Li3PaS4 (space group P2/c, monoclinic), W atom occupying a Pa lattice site / the study of a defect (r2SCAN, against HSE06's band edges) / ΔEf of the defect at midgap under optimal growth conditions for its formation 1.08 eV
HgZn3Te4 (space group Pmn21), Ag on Zn's site / the study of a defect (r2SCAN+rVV10, against HSE06's band edges) / ΔEf of the defect at midgap under optimal growth conditions for its formation 0.01 eV / defect formation energy at mid-gap on the lowest-energy site under the most favorable growth conditions 0.01 eV
3C-SiC (space group F-43m), V on Si's site / the study of a defect (r2SCAN, against HSE06's band edges, with one trapped carrier's self-interaction removed) / ΔEf of the defect at midgap under optimal growth conditions for its formation 2.31 eV
Bi2Se3 (bismuth triselenide) (space group C2/m, monoclinic), C in an interstitial position / the study of a defect (r2SCAN+rVV10, against HSE06's band edges) / ΔEf of the defect at midgap under optimal growth conditions for its formation 3.45 eV / ΔEf of the interstitial (EF at mid-gap, μ of the pure element) 3.45 eV
Ca3Ti2O7 (space group Cmc2_1, orthorhombic), Sb atom occupying a Ti lattice site / the study of a defect (r2SCAN, against HSE06's band edges) / ΔEf of the defect at midgap under optimal growth conditions for its formation -1.08 eV
Sn3GeO8 (space group Immm, orthorhombic), Cu in an interstitial position / the study of a defect (r2SCAN, against HSE06's band edges) / ΔEf of the defect at midgap under optimal growth conditions for its formation 0.75 eV / E_f(Cu_i) at EF = E_VBM + Eg/2 with μ_Cu at its elemental value 0.75 eV